{"formula": "Ca5P12Rh19", "sg": "P-62m, No. 189", "xc": "r2SCAN", "B0 [GPa]": 185}
{"formula": "Al3Au4GeLa2", "sg": "P-4m2, No. 115", "xc": "r2SCAN", "per-atom electron population of the occupied Al(3p) states": 2.3, "occupied Al 3p band centre relative to EF [eV]": -3.05, "per-atom electron population of the occupied Ge(4s) states": 1.5, "occupied Ge 4s band centre relative to EF [eV]": -8.86, "per-atom electron population of the occupied Ge(4p) states": 2.9, "occupied Ge 4p band centre relative to EF [eV]": -3.61}
{"formula": "F6IrNi", "sg": "P-31c, No. 163", "xc": "r2SCAN+U", "average atomic basin volume of nickel from Bader analysis [Å3]": 8.7, "average atomic basin volume of iridium from Bader analysis [Å3]": 11.9, "average atomic basin volume of fluorine from Bader analysis [Å3]": 12.4}
{"formula": "AgCrI6Tl2", "sg": "R3, No. 146", "xc": "r2SCAN+U+rVV10", "volume [Å³/atom]": 35.8}
{"formula": "C8H12Cl6CuN4S2", "sg": "P-1", "xc": "r2SCAN+rVV10", "electric field gradient Vzz at Cu [×10²¹ V/m²]": -12.3, "electric field gradient asymmetry η at the copper nucleus": 0.13, "unsigned quadrupole coupling constant (QCC) of Cu [MHz]": 65.2, "max. NQR freq. (Cu) [MHz]": 32.7}
{"formula": "CsAg2SbCl6", "sg": "R3", "xc": "r2SCAN+rVV10", "mean Bader effective charge QB of Cs [e]": 0.88, "mean Bader effective charge QB of Ag [e]": 0.61, "mean Bader effective charge QB of Sb [e]": 1.68, "mean Bader effective charge QB of Cl [e]": -0.63}
{"formula": "AgBaCu", "sg": "P-6m2, No. 187", "xc": "r2SCAN", "unsigned quadrupole coupling constant (QCC) of Cu [MHz]": 24.7, "max. NQR freq. (Cu) [MHz]": 12.4, "electric field gradient Vzz at Ag [×10²¹ V/m²]": 9.53, "electric field gradient asymmetry η at the silver nucleus": 0.00}
{"formula": "AuCrS2", "sg": "R-3m, No. 166", "xc": "r2SCAN", "effective mass of electrons in the (001) plane [m_0]": 0.75, "effective mass of electrons along the crystallographic c axis [m_0]": 0.52}
{"formula": "Cu2F8TlZr", "sg": "C2/m, No. 12", "xc": "r2SCAN+U", "average atomic basin volume of thallium from Bader analysis [Å3]": 30.6, "average atomic basin volume of copper from Bader analysis [Å3]": 12.3, "average atomic basin volume of zirconium from Bader analysis [Å3]": 9.8, "average atomic basin volume of fluorine from Bader analysis [Å3]": 15.8}
{"formula": "Ba2CdO6U", "sg": "Fm-3m, No. 225", "xc": "r2SCAN", "energy separation between the two lowest conduction bands [eV]": 0.87, "effective mass of a hole (m*h) [m_0]": 1.3, "density-of-states mass md* for holes [m_0]": 11, "300 K effective density of valence-band states NV [cm⁻³]": 9.3e+20, "energy separation between the two highest valence bands [eV]": 0.00}
{"formula": "Ir4MgSc", "sg": "F-43m, No. 216", "xc": "r2SCAN", "elastic stiffness constant C11 [GPa]": 299, "elastic stiffness constant C12 [GPa]": 186, "elastic stiffness constant C44 [GPa]": 112}
{"formula": "GaPdSi", "sg": "F-43m, No. 216", "xc": "r2SCAN", "reflectivity (450 nm) [%]": 56, "reflectivity (550 nm) [%]": 44, "reflectivity (633 nm) [%]": 52, "reflectivity (650 nm) [%]": 53}
{"formula": "Ca2Ga5Rh3", "sg": "Ibam, No. 72", "xc": "r2SCAN", "ρ × λ (worst axis) [×10⁻¹⁶ Ω m²]": 27.2}
{"formula": "Zr4PdZn", "sg": "I422", "xc": "r2SCAN", "real part ε1 of the complex permittivity for 633 nm light": -7.9, "imaginary dielectric function ε2(633 nm)": 18}
{"formula": "CaLaNi2", "sg": "R3m, No. 160", "xc": "r2SCAN+rVV10", "elastic stiffness constant C11 [GPa]": 82.9, "elastic stiffness constant C12 [GPa]": 45.4, "elastic stiffness constant C13 [GPa]": 14.8, "elastic stiffness constant C33 [GPa]": 51.9, "elastic stiffness constant C44 [GPa]": 8.8, "elastic stiffness constant C14 [GPa]": 3.6}
{"formula": "Br4I2Rb2Se", "sg": "I4/m, No. 87", "xc": "HSE06", "calculated direct band gap [eV]": 2.22, "calculated band gap including spin-orbit coupling [eV]": 1.77, "calculated minimum direct band gap with spin-orbit coupling [eV]": 2.00}
{"formula": "CrGa2La3O9", "sg": "P-3m1, No. 164", "xc": "r2SCAN+U", "ρ_calc [g/cm^3]": 7.14}
{"formula": "CrTcO4Cl", "sg": "P-1", "xc": "HSE06", "calculated energy band gap [eV]": 1.76}
{"formula": "O6RhY2Zn", "sg": "P21/c, No. 14", "xc": "r2SCAN", "largest magnetic moment from the spin density integrated over an atomic sphere [μ_B]": 0.49, "energy of the lowest competing magnetic order relative to the lowest altermagnetic order [meV per magnetic atom]": -5.1}
{"formula": "Ca2[B3O3(OH)6](OH)·3H2O", "sg": "P-1, No. 2", "xc": "r2SCAN", "B0 [GPa]": 53}
{"formula": "GeK4P4S12", "sg": "C2/c, No. 15", "xc": "r2SCAN+rVV10", "per-atom electron population of the occupied S(3p) states": 4.6, "DOS-weighted average of E − E_VBM over occupied S 3p states [eV]": -2.13}
{"formula": "O3VY", "sg": "P63cm, No. 185", "xc": "r2SCAN+U", "effective mass of electrons in the (001) plane [m_0]": 1.6}
{"formula": "Br6CuMnTl", "sg": "P312, No. 149", "xc": "r2SCAN+U+rVV10", "calculated energy band gap [eV]": 0.00}
{"formula": "Nb14PdW", "sg": "Cmmm, No. 65", "xc": "r2SCAN", "elastic stiffness constant C11 [GPa]": 275, "elastic stiffness constant C12 [GPa]": 134, "elastic stiffness constant C13 [GPa]": 149, "elastic stiffness constant C22 [GPa]": 243, "elastic stiffness constant C23 [GPa]": 170, "elastic stiffness constant C33 [GPa]": 248}